Crystal	Symmetry	Method	Result
Sr3Mg3Ga8	Immm	r2SCAN	interband ε_2 at 3 eV 17; interband ε_2 at 5 eV 4.1
BaCa2ZnS4	Cmcm	r2SCAN	slope of E_g versus pressure -31.2 meV/GPa; calculated band gap volume deformation potential 1.70 eV; calculated volume deformation potential of the minimum direct band gap 1.53 eV; bulk modulus 54.5 GPa
PtZnGe	P4/nmm	r2SCAN	interband ε_2 at 3 eV 11; interband ε_2 at 5 eV 10
Sr2ZnPtO6	C2/m	r2SCAN	magnetic moment at the Pt site 0.59 Bohr magnetons